DFT results

[r2SCAN+rVV10] hydroxylated monoclinic HfO2(-111), with 2.3 terminal OH and 2.3 bridging OH per nm², reaction O-H* + GaCl3 → O-GaCl2* + HCl (first ligand exchange), lateral cell size 1.31 nm²: length of the new Ga-O bond in the product = 1.82 Å
[r2SCAN+rVV10] (101)-oriented alpha-cristobalite SiO2 with a silanol number of 4.9 OH/nm2 (all single silanols), reaction O-GaEt2* + H2O2 → O-GaEt(OEt)* + H2O (oxidant's insertion; following O-H* + GaEt3 → O-GaEt2* + C2H6; the grafted Ga is bonded to one O and one OH of the surface), lateral cell size 1.63 nm²: length of the new Ga-O bond in the product = 1.86 Å, length of the new C-O bond in the product = 1.43 Å